Calculated properties

Ag8 La1 Te6 [No. 148], (10-11) surface plane, film 12.6 angstroms in thickness by r2SCAN => electron work function 5.41 eV
Ge2 Ni1 Pt1 Ti2 [No. 6], neutral Pt-site vacancy (V(Pt)) (site 2 of 4), 48-atom host supercell by r2SCAN => average outward movement of the atoms coordinating the defect site -0.156 Å, largest displacement magnitude among host-lattice atoms 0.254 Å
AgCu2Sn4, (10-11) film, about 7 Å thick (on the ordered crystal's own axes) by optPBE-vdW => N(E) within ~0.2 eV of EF 0.433 states/eV per atom
Cu2 Mn1 S4 Si1 [No. 121], (100) surface plane, film 10.6 angstroms in thickness by HISS (remark: doubtful: it includes the strain energy of another functional's geometry) => surface energy per unit area 1.22 J m-2